Simulation summary

Formula & Space group & System & Theory & Vacuum work function [eV] \\
\hline
C15 CaPt$_{2}$(331) surface & Fd$\bar{3}$m, #227 & - & r²SCAN+rVV10 & 3.51 \\
TiPd$_{2}$(001) surface & I4/mmm, #139 & - & r2SCAN & 4.60 \\
hexagonal V$_{2}$N(10$\bar{1}$0) surface & - & - & r2SCAN & 3.37 \\
BaAuGa(11$\bar{2}$4) surface & P6$_{3}$/mmc, #194 & - & LDA & 3.00 \\
Ni$_{5}$B$_{3}$(001) surface & Cmcm, #63 & spin-paired calculation & r2SCAN & 5.22 \\
ZrTiIr(001) surface & Imma, #74 & - & r2SCAN & 3.55 \\
LaGe(021) surface & Cmcm, #63 & - & r²SCAN+rVV10 & 2.33 \\
Cu2SeCl & I-42d & (100) surface & r²SCAN+rVV10 & 5.90 \\
Zr$_{5}$Si$_{3}$N(0001) surface & P6$_{3}$/mcm, #193 & - & r2SCAN & 3.24 \\
Y$_{2}$TiN(001) surface & Immm, #71 & - & r²SCAN+rVV10 & 2.92 \\
NiRh$_{3}$(112) surface & I4/mmm, #139 & - & r2SCAN & 4.99 \\
Ti$_{7}$Ta$_{8}$PtC$_{16}$(1$\bar{3}$1) surface & P$\bar{1}$, #2 & - & r2SCAN & 3.91 \\